DFT results

amorphous Ga-Zn-O with Ga:Zn = 5:1, O atom (bonded to 2 Ga and 1 Zn; 2.39 Å from the defect) at an O vacancy (charge +2; the missing O was bonded to 2 Ga and 1 Zn; nearest metals Zn at 2.1 Å, Ga at 2.4 Å, Ga at 2.6 Å, Ga at 2.9 Å and Ga at 3.2 Å) by r²SCAN (remark: not checked against measurements; a learned potential made the glass; without the cell's charged background, about 0.2 eV higher per unit of positive charge; with the core hole its sign may differ) -> initial-state O 1s binding-energy shift (relative to its element's mean in the defect-free film) 0.15 eV, initial-state O 1s binding-energy shift (relative to the same atom without the defect) 0.44 eV
amorphous In-Zn-O with In:Zn = 2:1, O atom (bonded to 3 In and 1 Zn; 2.63 Å from the defect) at an O vacancy with one H 3.7 Å away (charge -1; as H on metal; the missing O was bonded to 1 In and 2 Zn; the metals nearest to the vacant site are Zn at 1.7 Å, In at 1.8 Å, Zn at 1.8 Å, Zn at 3.0 Å and In at 3.4 Å) by r²SCAN (remark: not checked against measurements; a learned potential made the glass; it may ionize in a larger cell; metals trap two of the electrons, and in HSE06 such forms are almost never as stable as charge +1; without the cell's charged background, about 0.2 eV higher per unit of positive charge; with the core hole its sign may differ) -> initial-state O 1s binding-energy shift (relative to its element's mean in the defect-free film) 0.20 eV, initial-state O 1s binding-energy shift (relative to the same atom without the defect) 0.32 eV
amorphous In-Zn-O with In:Zn = 5:1, O atom (bonded to 3 In and 1 Zn; to 3 In without the defect; 3.10 Å from the defect) at an O vacancy holding one H (charge -1; as H on metal; the missing O was bonded to 4 In; nearest metals In at 2.0 Å, In at 2.2 Å, In at 2.3 Å, In at 2.4 Å and Zn at 3.3 Å) by r²SCAN (remark: not checked against measurements; a learned potential made the glass; it may ionize in a larger cell; metals trap two of the electrons, and in HSE06 such forms are almost never as stable as charge +1; without the cell's charged background, about 0.2 eV higher per unit of positive charge; with the core hole its sign may differ) -> initial-state O 1s binding-energy shift (relative to its element's mean in the defect-free film) -0.13 eV, initial-state O 1s binding-energy shift (relative to the same atom without the defect) 0.09 eV
a-In–Ga–Zn–O with cation ratio In:Ga:Zn = 1:4:1, O atom (bonded to 1 In, 2 Ga and 1 Zn; 2.69 Å from the defect) at an O vacancy holding two H (charge 0; as two H on metals; the missing O was bonded to 3 Ga and 1 Zn; nearest metals Ga at 1.7 Å, Ga at 2.0 Å, Ga at 2.4 Å, Zn at 2.7 Å and Ga at 3.5 Å) by r²SCAN (remark: not checked against measurements; a learned potential made the glass; with the core hole its sign may differ) -> initial-state O 1s binding-energy shift (relative to its element's mean in the defect-free film) 0.07 eV, initial-state O 1s binding-energy shift (relative to the same atom without the defect) -0.04 eV
amorphous Ga-Zn oxide (Ga:Zn = 1:2), O atom (bonded to 2 Ga and 1 Zn; 2.99 Å from the defect) at interstitial H (charge -1; as H on metal; nearest metals Zn at 1.6 Å, Zn at 1.7 Å, Ga at 2.7 Å, Zn at 3.0 Å and Ga at 3.5 Å) by r²SCAN (remark: not checked against measurements; a learned potential made the glass; usually not the lowest form at this charge; includes a lasting rearrangement of the glass; without the cell's charged background, about 0.2 eV higher per unit of positive charge; with the core hole its sign may differ) -> initial-state O 1s binding-energy shift (relative to its element's mean in the defect-free film) 0.03 eV, initial-state O 1s binding-energy shift (relative to the same atom without the defect) -0.08 eV
amorphous Ga-Zn-O with Ga:Zn = 2:1, O atom (bonded to 2 Ga and 1 Zn; 3.09 Å from the defect) at an O vacancy (charge 0; the missing O was bonded to 2 Ga and 1 Zn; nearest metals Ga at 1.4 Å, Ga at 1.7 Å, Zn at 2.3 Å, Ga at 3.1 Å and Ga at 3.1 Å) by r²SCAN (remark: not checked against measurements; a learned potential made the glass; with the core hole its sign may differ) -> initial-state O 1s binding-energy shift (relative to its element's mean in the defect-free film) -0.39 eV, initial-state O 1s binding-energy shift (relative to the same atom without the defect) -0.15 eV
non-crystalline Ga$_2$O$_3$, O atom (bonded to 3 Ga; 3.64 Å from the defect) at interstitial H (charge +1; as a hydroxyl; nearest metals Ga at 2.4 Å, Ga at 2.5 Å, Ga at 2.5 Å, Ga at 2.6 Å and Ga at 3.0 Å) by r²SCAN (remark: not checked against measurements; a learned potential made the glass; without the cell's charged background, about 0.2 eV higher per unit of positive charge; with the core hole its sign may differ) -> initial-state O 1s binding-energy shift (relative to its element's mean in the defect-free film) -0.16 eV, initial-state O 1s binding-energy shift (relative to the same atom without the defect) 0.18 eV
non-crystalline In$_2$O$_3$, O atom (bonded to 4 In; 2.50 Å from the defect) at interstitial H (charge +1; as a hydroxyl; nearest metals In at 2.4 Å, In at 2.7 Å, In at 2.7 Å, In at 2.8 Å and In at 2.8 Å) by r²SCAN (remark: not checked against measurements; a learned potential made the glass; without the cell's charged background, about 0.2 eV higher per unit of positive charge; with the core hole its sign may differ) -> initial-state O 1s binding-energy shift (relative to its element's mean in the defect-free film) 0.02 eV, initial-state O 1s binding-energy shift (relative to the same atom without the defect) 0.04 eV